{"formula": "CO adsorbed on the clean Pd(111) surface", "case": "molecularly adsorbed at 0.95 per nm²", "xc": "r2SCAN+rVV10", "shortest C_ads–Pd_surf bond distance [Å]": 2.05, "largest change in C-O bond length on adsorption [Å]": 0.050}